We ran HISS on an O dangling bond (backed by one Si) with added H near the interface of amorphous SiO2 on monolayer MoS2 (3.4 Å into the amorphous SiO2 from interface 2) (remark: one site in one model; shallow levels aren't counted; a lower structure may be missing) and found that its thermodynamically stable charge state over the entire 1L-MoS2 band gap is 0.00 e.
When an O DB (two Hf backbonds) + H near the a-HfO2/ML-MoS2 interface (1.2 Å from interface 1 on the amorphous HfO2 side) is calculated with HSE06+D3(BJ) (remark: one site in one model; shallow levels aren't counted; a lower structure may be missing), the thermodynamically stable charge state over the entire 1L-MoS2 band gap is 0.00 e.
We ran TASK on an O vacancy in the near-interface region of amorphous Al2O3 on a single MoS2 layer (2.1 Å from interface 1 in a-Al2O3, coordinated by 3 Al) (remark: one site in one model; shallow levels aren't counted; a nearby site is lower; a lower state of another sort isn't counted; includes a wider rearrangement of the stack; a lower structure may be missing) and found that its thermodynamically stable charge state over the entire 1L-MoS2 band gap is 2 e.